First-principles data

Formula	Symmetry	Case	Functional	Remark	Result
indium gallium zinc oxide (ZnInGaO$_{4}$)	R3m	As incorporated on the Ga sublattice (As$_\text{Ga}$), ordered model, neutral, 1e20 defects/cm³	PBEsol (partly with r2SCAN force constants) + T-matrix and Boltzmann transport	the same calculation in r2SCAN missed its lab check; the real, disordered material conducts heat much less well	mean rate of pure mass-difference scattering of phonons by defects at 1.5 THz 0.0034 ns⁻¹
zinc telluride (ZnTe)	-	Ge incorporated on the Te sublattice (Ge$_\text{Te}$), charge -2, no free-carrier scattering, 1e20 defects/cm³	PBEsol (partly with r2SCAN force constants) + T-matrix and Boltzmann transport	the same calculation in r2SCAN missed its lab check on dopants that give free carriers; the change in the bonds probably reaches beyond the atoms calculated	mean rate of pure mass-difference scattering of phonons by defects at 0.5 THz 0.018 ns⁻¹; mean rate of pure mass-difference scattering of phonons by defects at 1 THz 0.39 ns⁻¹; mean rate of pure mass-difference scattering of phonons by defects at 1.5 THz 4.0 ns⁻¹; mean rate of pure mass-difference scattering of phonons by defects at 2 THz 7.9 ns⁻¹